| formula | symmetry | system | method | remark | result |
|---|---|---|---|---|---|
| Ta4N5 | I4/m, #87 | diffusion of interstitial potassium | r2SCAN | - | potassium Bader net charge in the minimum-energy state 0.58 e; magnetic moment of K in the lowest-energy state 0 μ_B; relaxation volume in the lowest-energy state 12.7 Å3; nearest potassium-nitrogen separation in the lowest-energy state 2.34 Å |
| potassium interstitial in amorphous Ta50C25N25 | - | seeded in the largest open-volume sites and relaxed, site-averaged | r2SCAN | a learned potential made the glass | QTAIM charge of K at the equilibrium position 0.61 e; volume enclosed by the zero-flux surfaces around K at its equilibrium site 13.6 Å3; local moment on the K atom at its resting site 0 μ_B; nearest-neighbor distance of K in the relaxed structure 2.47 Å |
| K_Cu in a-Cu50Zr50 | - | site-averaged | r2SCAN | a learned potential made the glass | electrons lost by K according to Bader charge analysis 0.48 e; V_Bader(K) 15.6 Å3; local magnetic moment of K 0 μ_B; d_NN of K 2.80 Å |